Q: What does a mean-field microkinetic model on r2SCAN+rVV10//rev-vdW-DF2 (worse than guessing on published processes) give for thermal ALD of Cu on Cu(111) with an Cu(dmap)2 half-cycle followed by a Si2H6 half-cycle (doses: 10 Pa for 2 s then 100 Pa for 10 s, with 5 s purges, dmap: 1-dimethylamino-2-propoxide) (remark: this model missed its lab check; depends on steps whose barriers are unknown; deposition by the precursor itself is probably false at low temperatures; the precursor already loosens a ligand as it lands; the model has no sink for the precursor's carbon, so any that stays limits growth; unlimited, CVD-like growth from an endless supply of gas, with solid Si favoured)?
A: The net Cu growth per cycle at 300 °C is 82000 atoms/nm².